Formula & Symmetry & Theory & net magnetization [μB/atom] \\
\hline
Sr$_{11}$Sb$_4$Te$_5$ & Cc & r2SCAN+rVV10 & 0.00 \\
RbCuGaSb$_2$O$_8$ & P4$_2$/m & DFT-r2SCAN & 0.00 \\
B$_2$SO$_6$ & Cc & r2SCAN+rVV10 & 0.00 \\
ZnAu$_2$O$_4$ & Fddd & DFT-r2SCAN & 0.00 \\
PbGeS$_4$ & P2$_1$/c & DFT-r2SCAN & 0.00 \\
InAlO$_3$ & Pnma & DFT (LDA) & 0.00 \\
CoFe$_{23}$SbS$_{47}$ & Pm & DFT-r2SCAN & 0.00 \\
LiB$_3$N & P2$_1$/c & DFT-r2SCAN & 0.00 \\
GaAsO$_3$ & P6$_3$22 & r2SCAN+rVV10 & 0.00 \\
Cu$_5$AlS$_4$ & I$\bar{4}$ & DFT-r2SCAN & 0.00 \\
TiRu$_2$OsAl$_2$ & Cmmm & DFT-r2SCAN & 0.00 \\
MgIn2S4 & Pnma & r2SCAN+rVV10 & 0.00 \\